Computed values

At the r²SCAN+rVV10 level, the cubic CdSe(110)/Al2TiO5(010) interface shows a work of separation (WoS) of 0.348 J/m2, a shortest nearest-neighbour distance across the interface of 2.24 Å and an interface dipole potential of -0.399 eV. At the r²SCAN+rVV10 level, Ta(110) on NaTaO3(120) shows a metal–substrate distance of 1.26 Å. According to a dielectric-dependent hybrid + spin-orbit coupling, the YScO3–LaScO3 heterointerface on BiScO3(001) has a valence band lineup (first layer measured from the second layer) of 0.0769 eV, a theoretical band gap of the first layer of 6.38 eV and a theoretical band gap of the second layer of 6.18 eV. At the r²SCAN+rVV10 level, the LuMg(100)/La2Si2O7(011) interface (remark: this method failed a lab check: work of separation) shows a work of separation (WoS) of 1.31 J/m2. According to r²SCAN+rVV10 with HSE06 band edges, I4/mmm ZrAl3(001) on I4/mmm Sr3Ti2O7(001) (remark: this method failed a lab check: a barrier's change between two metals on one substrate) has a Schottky barrier height for electrons of 0.0523 eV and a Schottky barrier height for holes of 3.40 eV. According to r²SCAN+rVV10 with HSE06 band edges, the ZrSSe/Mo0.5W0.5Se2 vdW heterojunction has a conduction band lineup (top layer measured from the bottom layer) of -1.21 eV. According to r²SCAN+rVV10, the Au(111)/BaPdS2(010) interface, coincidence cell 3 (remark: this method failed a lab check: work of separation) has a work of separation (WoS) of 0.794 J/m2. According to r²SCAN+rVV10, Ni(001) on PbWO4(001) (remark: this method failed a lab check: a work of adhesion's change between two substrates) has an interfacial cleavage energy of 1.36 J/m2, an adhesion work (no more than twice the surface energy of the metal) of 1.36 J/m2 and a wetting angle of 122 degrees. According to r2SCAN, monoclinic Y2ZrN3 (C2/m, No. 12) has a theoretical E_gap of 0.00 eV. According to r²SCAN+rVV10, the SrMg(100)/TiN(100) interface has a work of separation (WoS) of 1.52 J/m2, a shortest nearest-neighbour distance across the interface of 2.10 Å and a contact potential difference V_CPD of 0.691 eV. At the r²SCAN+rVV10 level, the Zr2Ni(110)/ZrSi2(010) interface shows a work of separation (WoS) of 4.53 J/m2, a shortest nearest-neighbour distance across the interface of 2.69 Å and a contact potential difference V_CPD of -1.99 eV. According to r²SCAN+rVV10 with HSE06 band edges, P42/mnm CoF2(101) on P-3m1 Mg3Sb2(10-11) has a valence band lineup (film measured from the substrate) of -3.12 eV and a conduction band lineup (film measured from the substrate) of 1.33 eV. At the r²SCAN+rVV10 level, the Au(111)/BaS3(101) interface, coincidence cell 2 (remark: this method failed a lab check: work of separation) shows a work of separation (WoS) of 0.905 J/m2. At the r²SCAN+rVV10 level, the Er2O2Se(0001)/WSe2(0001) interface, coincidence cell 2 shows a work of separation (WoS) of 0.365 J/m2, a shortest nearest-neighbour distance across the interface of 3.11 Å and an interface dipole potential of 0.108 eV. According to r²SCAN+rVV10, P63/mmc MoS2(0001) on F-43m CdSe(110), fit 2 has a work of separation (WoS) of 0.227 J/m2, a shortest nearest-neighbour distance across the interface of 3.23 Å and an interface dipole potential of -0.0231 eV. At the r²SCAN+rVV10 with HSE06 band edges level, Fm-3m NdTe(100) on R3m MoS2(0001) (remark: this method failed a lab check: a barrier's change between two metals on one substrate; 4f levels left out) shows a Schottky barrier height for electrons of 0.429 eV and a Schottky barrier height for holes of 0.982 eV.